gas-phase dissociative ionization e⁻ + InCl(OtBu) → In(OtBu) + Cl⁺ + 2 e⁻ by r²SCAN-D4//ωB97X-D3(BJ) (remark: not checked against measurements) → E_th (thermochemical, 0 K) 15.31 eV
InGaZnO4 (amorphous, low density, 4.75 g/cm³), O atom (bonded to 2 In and 1 Ga; to 2 In, 1 Ga and 1 Zn without the defect; 3.17 Å from the defect) at an O vacancy holding one H (charge +1; as H on metal; the missing O was bonded to 2 Ga and 1 Zn; nearest metals Zn at 2.0 Å, Ga at 2.5 Å, Ga at 3.3 Å, In at 3.6 Å and In at 3.7 Å) by HSE06 on r²SCAN geometries (remark: such values missed their lab check; a learned potential made the glass; includes a lasting rearrangement of the glass) → ¹⁷O NMR quadrupolar coupling parameter C_Q 4.53 MHz
Si substituting for Al at the coincidence interface of Al3Sc(111) with two sheets of graphene, substituting on the most open Al site, one solute atom per 0.87 nm², matched at 3:16 surface cells, rotated by 30°, graphene strained by 1.8% and 1.8% by r²SCAN+rVV10 (remark: not checked against measurements; an idealized interface, with no sites tried inside the graphene) → ΔE_seg from a substitutional site in bulk Al3Sc (negative = attractive) -0.55 eV
adsorbate-free Mo (110) facet, Cl atom (in Cl3Ta; bonded to Ta, and to Mo of the surface) of reacted TaCl5 (split into Cl3Ta (on Mo) and 2 × Cl (on Mo)), coverage = 0.89/nm2 by r²SCAN ΔSCF on r²SCAN+rVV10 geometries (remark: not checked against measurements; other products may be lower) → Cl 2p3/2 BE shift (adsorbate-free surface's work function added, ref. average of the inequivalent Ta-bonded Cl atoms in TaCl5 gas) -1.98 eV, initial-state part of the Cl 2p3/2 shift (relative to Cl bonded to Ta in gaseous TaCl5, the mean over its unlike such atoms, after adding the adsorbate-free surface's work function) 0.41 eV, final-state (screening) part of the Cl 2p3/2 shift (relative to Cl bonded to Ta in gaseous TaCl5, the mean over its unlike such atoms, after adding the adsorbate-free surface's work function) -2.39 eV
hydroxylated wurtzite ZnO(0001), with 5.6 bridging OH per nm², reaction O-H* + Sn(tBu)(NMe2)3 → O-Sn(tBu)(NMe2)2* + HNMe2 (first ligand exchange), 1.08 nm² cell by RPBE//r²SCAN+rVV10 (remark: r2SCAN+rVV10 missed its lab check on barriers; the polar slab has an unscreened field) → forward reaction barrier from the adsorbed state 0.00 eV, E_TS − E(separated reactants) 0.87 eV, backward barrier from the adsorbed products 0.79 eV, ΔE‡_overall, largest rise from any state to a subsequent one, desorption step included 0.87 eV
the gas-phase reaction Ti(NiPr2)4 → Ti(NiPr2)3 + NiPr2 by PBE0-D3(BJ) (remark: not checked against measurements) → ΔH_diss(298 K) of the bond 224.0 kJ mol⁻¹, ΔS of reaction at T = 298 K and p = 1 bar 271 J/(mol K)
Al7 In1 N8 in Cm, point defect Ru_{Al}, ordered alloy, Wyckoff position 4b, coordinated by 4 N at an average distance of 1.90 Å by HSE06 (remark: less sure for a partly filled d or f shell; the host's gap may be too narrow) → (2+/+) CTL above the VBM 0.81 eV, (2+/+) CTL below the CBM 3.74 eV, (+/0) CTL above the VBM 2.45 eV, (+/0) CTL below the CBM 2.10 eV, (0/-) CTL above the VBM 3.20 eV, (0/-) CTL below the CBM 1.35 eV
NH2/NH3-terminated AlN(0001), with NH2 on 3/4 and NH3 on 1/4 of the topmost Al atoms, butanal adsorbed, 1.00 nm² of surface per supercell by HSE06-D3(BJ)//r²SCAN+rVV10 (remark: not checked against measurements; a lower, reacted state exists; the polar slab has an unscreened field) → molecular ΔE_ads (negative for binding) -0.47 eV
atomic iodine adsorbed on ruthenium (0001) with oxygen preadsorbed at 11.8 atoms/nm², slab area 1.02 × 10⁻¹⁴ cm² per cell by r²SCAN+rVV10//rev-vdW-DF2 (remark: the same calculation in rev-vdW-DF2 missed its lab check on clean surfaces) → adsorbate binding energy (negative = attractive) -2.55 eV, ΔΔE_ads vs. clean surface (positive = weaker binding) 1.35 eV
a-SiO2 with a surface OH coverage of 4.1 per nm², reaction [C2F3O2]* + Ru(tmm)(CO)3 → [C2F3O2]Ru(tmm)(CO)2* + CO (Ru(tmm)(CO)3 = tricarbonyl(trimethylenemethane)ruthenium) at a full inhibitor layer of CF3COOH (bound by CF3COOH + OH* → C2O2F3* + H2O; 3.4 per nm²), less one molecule per cell,, surface cell area 1.45 nm², p = 10 Pa by transition-state theory on r²SCAN+rVV10 (remark: not checked against measurements; an unconfirmed saddle; one patch of a glass that a learned potential made; the slab has a lower form; with estimated vibrations) → Arrhenius activation energy of the surface reaction starting from the adsorbed state at 250 °C 1.79 eV, log10 of the forward prefactor in s⁻¹ at 250 °C, with the adsorbed state as the initial state 11.9, log10(k/s⁻¹) from the adsorbed state at 250 °C -5.3, log10 k_r (reverse reaction, k_r in s⁻¹) at 250 °C 11.5, log10 of the reaction probability at 250 °C -17.7
polar o-Hf0.5Zr0.5O2 with 3.12% of the cations replaced by Mg and 1.56% of the O sites left vacant as compensation, (111)-oriented film, ε = 0% (biaxial), one Zr16Hf15MgO63 special quasirandom structure, monodomain, x1 along the long cell axis, x3 along P referenced to fluorite by r²SCAN+rVV10 (remark: not checked against measurements) → C44 86 GPa, C55 84 GPa, C66 121 GPa
Cu in Fm-3m, Al migration by the vacancy mechanism, path: the lowest for long-range travel, on Cu's site, paired with a vacancy of Cu by r2SCAN (remark: a rival form or path lies close; the same calculation in PBEsol missed its lab check) → ΔV_m (> 0 if the migration barrier rises under compression) 1.7 Å^3, lowest slope of migration energy vs. tensile biaxial strain in the (111) plane among hop orientations -24 meV/%, dE_m/dε for in-plane biaxial strain, (111) plane (ε > 0 in tension, max. over orientations) -20 meV/%, (∂E_m/∂ε)_min over orientations, uniaxial stress along [100], tension positive -60 meV/%, upper limit over orientations of the slope of hopping barrier versus tensile strain, uniaxial loading along [100] 27 meV/%
reaction of HfCl4 with SiH4 to form Hf(SiH3)Cl3 and HCl in the gas phase by ωB97M-V//ωB97X-D3(BJ) → transmission coefficient κ (Eckart tunneling, highest TS, 100 °C) 1.1, transmission coefficient κ (Eckart tunneling, highest TS, 200 °C) 1.1, transmission coefficient κ (Eckart tunneling, highest TS, 300 °C) 1, transmission coefficient κ (Eckart tunneling, highest TS, 400 °C) 1
Ba1 Cd1 in Pm-3m, r²SCAN geometry by HSE06 + Boltzmann transport with a constant mean free path (remark: not checked against measurements) → transverse ordinary magnetoresistance Δρ/ρ_0 (three-axis mean, B × mean free path = 100 T·nm) 0.42 %, transverse ordinary magnetoresistance Δρ/ρ_0 (three-axis mean, B × mean free path = 1000 T·nm) 24 %, longitudinal orbital magnetoresistance Δρ/ρ at Bℓ = 100 T nm, averaged over three axes 0.048 %, longitudinal orbital magnetoresistance Δρ/ρ at Bℓ = 1000 T nm, averaged over three axes 1.8 %
atomic O adsorbed on Si-terminated tetragonal MoSi2(112) precovered with 14.5 O per nm², slab area 1.24 × 10⁻¹⁴ cm² per cell by RPBE//rev-vdW-DF2 (remark: the same calculation in rev-vdW-DF2 missed its lab check on clean surfaces; the surface itself rearranges; the layer has a lower arrangement that the search missed; may include a further rebuilding of the surface) → formation energy w.r.t. H2O(g) + H2(g) -0.38 eV, ΔΔE_ads vs. clean surface (positive = weaker binding) 0.09 eV
alpha-Al2O3 in R-3c, Ga on Al's site next to a vacancy of Al, charge -3, atom: O with 3 Al at 1.76 to 1.85 Å, 2.1 Å from the defect by r2SCAN → net Bader charge on O in the ground state -1.65 e, Bader charge difference Δq of O (defective minus pristine crystal) 0.03 e
the gas-phase dissociative electron attachment e⁻ + SnMe3F → SnMe3⁻ + F by r²SCAN-D4//ωB97X-D3(BJ) (remark: not checked against measurements) → E_th (thermochemical, 0 K) 3.77 eV
amorphous In-Ga-O with In:Ga = 1:5, metal with a share of the trapped electrons at an O vacancy holding one H (charge -1; with two electrons trapped on metals) by LAK ΔSCF on r²SCAN geometries (remark: not checked against measurements; a learned potential made the glass; some sites include a lasting rearrangement of the glass; most sites are probably less stable than at charge +1) → site-to-site variation (1σ) in the Ga 2p core-level shift across the 7 sites where the atom in question is Ga 0.18 eV
wurtzite GaN containing 16.7 at.% neodymium relative to total cations, 0 GPa, Ga40Nd8N48 quasirandom supercell, single configuration, one polar domain by HSE06 (remark: not checked against measurements) → C11 276 GPa, C12 125 GPa, C13 106 GPa, C33 289 GPa, C44 73 GPa
amorphous oxide with a metal composition of In:Ga:Zn = 5:1:6, O atom (of a hydroxyl; neighbours Zn at 1.94 Å (which has 4 O), Zn at 2.22 Å (5 O), In at 2.26 Å (6 O); H at 0.991 Å; 0.99 Å from the defect) at interstitial H (charge +1; as a hydroxyl; nearest metals Zn at 2.2 Å, Zn at 2.3 Å, Zn at 2.4 Å, In at 2.8 Å and In at 2.9 Å) by r2SCAN (remark: not checked against measurements; a learned potential made the glass; without the cell's charged background, about 0.2 eV higher per unit of positive charge; with the core hole its sign may differ) → O 1s binding energy shift without final-state effects, relative to the O average in the defect-free film 0.66 eV, ΔE_B(O 1s, initial state) with respect to the same site in the defect-free cell 1.33 eV
Si in Fd-3m, coherent twin boundary on (111), 3% out-of-plane compression, with work against the resulting constant stress counted in the energy, periodic array with 34 Å spacing by HSE06 on r²SCAN geometries (remark: not checked against measurements) → calculated band gap of the perfect crystal 0.846 eV
gaseous IrH3, name: iridium trihydride by ωB97M-V//ωB97X-D3(BJ) → contribution of iridium 5d atomic orbitals to the molecular orbital that loses an electron on vertical ionization 100 %, r.m.s. radius of the orbital that loses an electron on vertical ionisation 1.1 Å
a-Ga2O3:O_i, site that at defect charge 0 hosts a peroxo group, with two O–Ga bonds of 1.95 and 1.97 Å from one O and two of 1.91 and 2.03 Å from the other by r2SCAN (remark: a learned potential made the glass; not checked against measurements, and a related check on crystals missed; a single hole may be bound too weakly; one site in one model) → defect correlation energy U_eff -0.09 eV
monoclinic ZrO2 in P21/c, La_{Zr}-H_{i}, charge 0, C1 symmetry, atom: the defect's H, with 1 O and 2 Zr as neighbours by r2SCAN (remark: the structure may be metastable in r2SCAN) → maximum eigenvalue of the atom's 3×3 on-site Hessian block (all other atoms frozen) 40.2 eV/Å², second-largest eigenvalue of the single-atom Hessian (all other atoms frozen) 4.33 eV/Å², self-force constant along the softest principal axis with the rest of the lattice frozen 1.27 eV/Å², E_ZP(H) − E_ZP(D) in the harmonic approximation 88 meV
three-coordinate N bonded to three C atoms in place of a dangling-bond Si near the boundary between SiO2 and the ±(0001) faces of 4H-SiC, 0.8 Å from the SiO2/4H-SiC(0001) Si-face interface (interface 1), on the 4H-SiC side by TASK (remark: one site in one model; one charge is only metastable; the same calculation in HSE06 missed its lab check) → thermodynamic transition level ε(+2/+1) relative to the 4H-SiC valence band maximum -0.47 eV, thermodynamic transition level ε(-1/-2) relative to the 4H-SiC valence band maximum 2.98 eV
zinc-blende SiC, point defect Na_{C} by r2SCAN → Bader charge of the Na atom in charge state +3 0.72 e, Bader charge of the Na atom in charge state +2 0.76 e, Bader charge of the Na atom in charge state +1 0.77 e, Bader charge of the Na atom in charge state 0 0.77 e
β-Si3N4 in P63/m, point defect Ge_{Si}, charge -2, atom: Ge with 3 N at 1.94 to 2.01 Å, part of the defect by PBEsol ΔSCF on r²SCAN geometries (remark: such values missed their lab check) → Ge 2p BE shift referenced to the germanium-on-silicon defect with charge 0 -2.66 eV
amorphous oxide with a metal composition of In:Ga:Zn = 5:1:3, In atom (bonded to 5 O; to 6 O without the defect; 2.51 Å from the defect) at an O vacancy holding one H (charge +1; as H on metal; the missing O was bonded to 3 In and 1 Zn; nearest metals In at 2.0 Å, In at 2.4 Å, In at 2.5 Å, Zn at 2.9 Å and In at 3.4 Å) by LAK on r²SCAN geometries (remark: such values missed their lab check, which had only other elements; a learned potential made the glass; the structure isn't a minimum in HSE06) → ¹¹⁵In quadrupole coupling C_Q (eQV_zz/h) -95 MHz
reaction Ni(CO)* → Ni* + CO* on Al/Ni-terminated NiAl(110) by optB88-vdW//rev-vdW-DF2 (remark: this method puts whole depositions too far uphill) → Δ_rE for separately adsorbed species 0.48 eV
amorphous HfO2 with 0.8 HBr nm⁻² adsorbed on the clean surface, periodic surface cell, 1.20 nm² in area by r²SCAN+rVV10 (remark: from a provisional projection; one patch of a glass that a learned potential made) → mean Br-Hf ICOHP for added Br bonded to 1 Hf -4.78 eV, mean ICOBI per Br–Hf bond, added Br with 1 Hf neighbours 0.89
elementary step CN* → C* + N* on Ti5Si3(0001) (Si/Ti-terminated) by rev-vdW-DF2 (remark: the program warned about an electronic state) → carbon-nitrogen distance in the activated complex (bond being broken) 1.93 Å, abs(ν_imag) at the TS, rigid slab 354 cm⁻¹, q_Bader(ads) at the TS -2.76 e, ZPVE correction to the forward barrier height -0.06 eV
interstitial N in a stack of amorphous HfO2 between TaN(001) electrodes with 4.8 more O per nm², 1.6 Å from the electrode's outer plane at interface 1, 8.0×10¹³ per cm² by HSE06 (remark: one site in one model) → Bader electron transfer from the defect to the electrode -1.42, Bader charge of the N atom -1.50 e